When unstrained NPr (cubic, Fm-3m) is measured, the density is 7.49 g/cm³ (theoretical density).
Task: estimate the PBEsol result for NPr [Fm-3m] ((001) biaxial strain, ε = +0.5%).
Answer: density 8.299 g/cm³, mean distance to the nearest neighbour 2.480 Å, shortest distance from Pr to its first shell of neighbours 2.480 Å, longest distance from Pr to its first shell of neighbours 2.500 Å and strain normal to the (001) plane -0.323 %

In experiments on KScO2 (α-NaFeO2 type, R-3m), the density is 3.46 g/cm³ (powder).
Task: estimate the PBEsol result for KScO2 [I41/amd].
Answer: density 3.495 g/cm³, mean distance to the nearest neighbour 2.121 Å, lattice constant a 4.782 Å, lattice constant c 9.645 Å and mean distance from the K site to its 4 nearest neighbours 2.423 Å

Task: estimate the PBE result for CIn3Ni9 [P4/mmm].
Answer: density 8.992 g/cm³, mean distance to the nearest neighbour 2.342 Å, lattice constant a 3.832 Å, lattice constant c 11.13 Å and mean distance from the In site to its 12 nearest neighbours 2.682 Å

Task: estimate the PBEsol result for Bi2HgSn [R3m].
Answer: density 8.144 g/cm³, mean distance to the nearest neighbour 2.882 Å, lattice constant a 4.797 Å, lattice constant c 22.63 Å and mean distance from the Hg site to its 4 nearest neighbours 2.855 Å

Q: What does PBEsol give for GaGdO3 [R3c]?
A: The density is 8.117 g/cm³, the mean distance to the nearest neighbour is 2.013 Å, the lattice constant a is 5.447 Å, the lattice constant c is 13.13 Å and the mean distance from the Gd site to its 6 nearest neighbours is 2.379 Å.

Task: estimate the PBEsol result for C2NbSi [P3m1].
Answer: density 4.962 g/cm³, mean distance to the nearest neighbour 1.957 Å, lattice constant a 3.201 Å, lattice constant c 16.41 Å and mean distance from the Nb site to its 4 nearest neighbours 2.065 Å

Q: What does PBE give for Al2BaO6Zr [R32]?
A: The density is 5.651 g/cm³, the mean distance to the nearest neighbour is 2.011 Å, the lattice constant a is 5.388 Å, the lattice constant c is 13.27 Å and the mean distance from the Ba site to its 3 nearest neighbours is 2.505 Å.

Task: estimate the PBEsol result for ordered NaCl0.5Br0.5 [Amm2].
Answer: density 2.601 g/cm³, mean distance to the nearest neighbour 2.839 Å, lattice constant a 3.981 Å, lattice constant b 3.738 Å, lattice constant c 13.84 Å and mean distance from the Na site to its first shell of neighbours 3.114 Å

Q: What does r2SCAN+D3(BJ) give for Bi2Cl8Mg3S2 [C2/m]?
A: The density is 3.828 g/cm³, the mean distance to the nearest neighbour is 2.577 Å, the lattice constant a is 12.51 Å, the lattice constant b is 7.521 Å, the lattice constant c is 8.807 Å and the β of the conventional cell is 118.6 °.

Q: What does PBEsol give for C4Hf3W [Pm-3m]?
A: The density is 13.72 g/cm³, the mean distance to the nearest neighbour is 2.264 Å, the lattice constant a is 4.528 Å and the mean distance from the Hf site to its 6 nearest neighbours is 2.264 Å.

Task: estimate the PBEsol result for Sr2CaGa3Sn3H3 [R3].
Answer: density 5.236 g/cm³, lattice constant a 7.605 Å, lattice constant c 14.88 Å and mean distance from the Sn site to its 3 nearest neighbours 2.651 Å

Task: estimate the rev-vdW-DF2 result for CrFeSe2 [P-4m2].
Answer: density 5.904 g/cm³, mean distance to the nearest neighbour 2.385 Å, lattice constant a 3.583 Å, lattice constant c 5.823 Å and mean distance from the Cr site to its 8 nearest neighbours 2.460 Å

Q: What does PBEsol give for ordered Ge0.25Si0.75O2 [Cmmm]?
A: The density is 4.785 g/cm³, the mean distance to the nearest neighbour is 1.783 Å, the lattice constant a is 5.988 Å, the lattice constant b is 6.033 Å, the lattice constant c is 5.474 Å and the mean distance from the Ge site to its 6 nearest neighbours is 1.872 Å.

Q: What does PBEsol give for HfO6Pb2Sn [P4/mmm]?
A: The density is 9.801 g/cm³, the mean distance to the nearest neighbour is 2.210 Å, the lattice constant a is 5.770 Å, the lattice constant c is 4.110 Å and the mean distance from the Sn site to its 6 nearest neighbours is 2.042 Å.

Q: What does PBEsol give for TaSiC2 [P3m1] (P3m1 order with 38% unlike pairs)?
A: The density is 7.964 g/cm³, the mean distance to the nearest neighbour is 1.959 Å, the lattice constant a is 3.195 Å and the lattice constant c is 21.99 Å.

In experiments on Pd (Fm-3m), the density is 12 g/cm³ (at STP) and a = 3.89 Å (cubic).
Task: estimate the PBE result for Pd [Fm-3m].
Answer: density 11.50 g/cm³, mean distance to the nearest neighbour 2.790 Å, lattice constant a 3.946 Å and mean distance from the Pd site to its 12 nearest neighbours 2.790 Å

Task: estimate the PBEsol result for AlMoN2 [R-3m].
Answer: density 6.969 g/cm³, mean distance to the nearest neighbour 2.041 Å, lattice constant a 2.834 Å, lattice constant c 15.52 Å and mean distance from the Al site to its 6 nearest neighbours 1.994 Å

Task: estimate the PBE result for AlH3Se3 [P2_12_12_1].
Answer: density 3.653 g/cm³, mean distance to the nearest neighbour 1.663 Å, lattice constant a 6.979 Å, lattice constant b 6.982 Å, lattice constant c 9.959 Å and mean distance from the Se site to its first shell of neighbours 1.510 Å

Q: What does PBEsol give for ordered PbZr0.5Ti0.5O3 [P4/mmm]?
A: The density is 8.219 g/cm³, the mean distance to the nearest neighbour is 2.149 Å, the lattice constant a is 5.684 Å, the lattice constant c is 4.061 Å and the mean distance from the Zr site to its 6 nearest neighbours is 2.061 Å.

Q: What does PBEsol give for ordered Sn0.5Ge1.5SiAs4 [Pm]?
A: The density is 4.834 g/cm³, the mean distance to the nearest neighbour is 2.428 Å, the lattice constant a is 10.15 Å, the lattice constant b is 3.743 Å, the lattice constant c is 10.27 Å and the β of the conventional cell is 119.2 °.

Task: estimate the PBE result for Co3Li2NiO8 [R3m].
Answer: density 4.787 g/cm³, mean distance to the nearest neighbour 1.877 Å, lattice constant a 5.669 Å, lattice constant c 14.11 Å and mean distance from the Ni site to its 4 nearest neighbours 1.900 Å

Q: What does PBEsol give for ordered In0.5Al0.5Sb [P-4m2]?
A: The density is 5.026 g/cm³ and the mean distance to the nearest neighbour is 2.716 Å.

Task: estimate the PBEsol result for AsSbSr3 [Pm-3m].
Answer: density 3.981 g/cm³, mean distance to the nearest neighbour 3.122 Å, lattice constant a 5.766 Å and mean distance from the Sr site to its 2 nearest neighbours 2.883 Å

Task: estimate the PBEsol result for MoNa2O6Si [R-3].
Answer: density 4.460 g/cm³, mean distance to the nearest neighbour 1.925 Å, lattice constant a 5.192 Å, lattice constant c 12.73 Å and mean distance from the Si site to its 3 nearest neighbours 1.781 Å